Calculated properties

MoWS2Te2 (Cm) was studied in r2SCAN+D3(BJ) (remark: doubtful), where its effective mass of electrons equals 0.55 m_0.

An ultrathin sheet of MoWS2Se2 (Cm) (2-layer) was studied in optB88-vdW, where its effective mass of electrons equals 0.48 m_0.

Within r2SCAN+D3(BJ), YCl3 (C2/m) (remark: doubtful) is found to have an effective mass of electrons of 1.22 m_0.

Al2Na2K4As3P (Cm) was studied in DFT-PBEsol, where its effective mass of electrons equals 0.16 m_0.

Zr2Y2O7 pyrochlore was studied in DFT-r2SCAN, where its effective mass of electrons equals 0.75 m_0.

In3AlO6 (R3) was studied in DFT-PBE, where its effective mass of electrons equals 0.19 m_0.

Within DFT (LDA), Sn2HfS4Se2 (Cm) is found to have an effective mass of electrons of 0.84 m_0.

BN (Fmm2) was studied in DFT (LDA), where its effective mass of electrons equals 0.47 m_0.

ZnHgS2 (P3m1) was studied in GLLB-SC, where its effective mass of electrons equals 0.12 m_0.

Within PBE+D4, a sheet of InGaTe2 (P63mc) (3 layers) is found to have an effective mass of electrons of 0.27 m_0.

Within DFT-PBEsol, Zn2CdMgO4 (P3m1) is found to have an effective mass of electrons of 0.16 m_0.

AlGaIn2O6 (R-3) was studied in DFT-PBEsol, where its effective mass of electrons equals 0.23 m_0.

Within DFT (LDA), an ultrathin sheet of AlAgCl4 (C2/m) (2-layer) is found to have an effective mass of electrons of 0.38 m_0.

Within PBE+D3(BJ), MoWTe4 (Cm) (remark: doubtful) is found to have an effective mass of electrons of 0.46 m_0.

Hg3CdBr8 (Pmm2) was studied in DFT (LDA), where its effective mass of electrons equals 0.21 m_0.

GaAlIn4P4As2 (C222) was studied in DFT (LDA), where its effective mass of electrons equals 0.06 m_0.

Al2Cl3F3 (Fmmm) was studied in vdW-DF-cx, where its effective mass of electrons equals 0.36 m_0.

Bi2Sb6SeS5Te6 (Pm) was studied in PBE+D3(BJ), where its effective mass of electrons equals 0.16 m_0.

Within GFN1-xTB (tight binding), HfGeSi4N8 (Pm) (remark: doubtful) is found to have an effective mass of electrons of 7.44 m_0.

Within DFT-PBEsol, Pb8Se3STe4 (R-3m) is found to have an effective mass of electrons of 0.13 m_0.

Within r2SCAN+D4, In4TeSeS2 (Pm) is found to have an effective mass of electrons of 0.16 m_0.

Within DFT (LDA), TiCs2BrI2Cl3 (Cm) (remark: doubtful) is found to have an effective mass of electrons of 1.30 m_0.

Li2HCl (R-3m) was studied in PW91, where its effective mass of electrons equals 0.47 m_0.

Within r2SCAN+D4, La4AgAuCu2Se8 (P2) is found to have an effective mass of electrons of 0.41 m_0.

Within DFT-PBE, Ge4SnSiN8 (I-4) is found to have an effective mass of electrons of 0.20 m_0.

Within DFT (LDA), GaIn2Al2P3As2 (Pm) is found to have an effective mass of electrons of 0.11 m_0.

Within DFT-r2SCAN, beta-quartz SiO2 is found to have an effective mass of electrons of 0.52 m_0. In the lab, SiO2 (amorphous) shows an electron mass of 0.5 m_e (film, tunnelling effective mass, thermally grown thin oxide, Fowler-Nordheim tunnelling).

Within optB88-vdW, CdI2-type HfSe2 is found to have an effective mass of electrons of 0.46 m_0.

Sn4SrBa3O12 (P-42m) was studied in PW91, where its effective mass of electrons equals 0.26 m_0.

CdZnMg5Se7 (Imm2) was studied in DFT-PBEsol (remark: doubtful: the gap is so narrow that the bands may be inverted), where its effective mass of electrons equals 0.36 m_0.

Within DFT (LDA), InS (C2/m) is found to have an effective mass of electrons of 0.26 m_0. When InS (orthorhombic, Pnnm) is measured, the electron mass is 0.4 m_e.

Zr4SrBa3O12 (Pm) was studied in DFT-PBE, where its effective mass of electrons equals 0.57 m_0.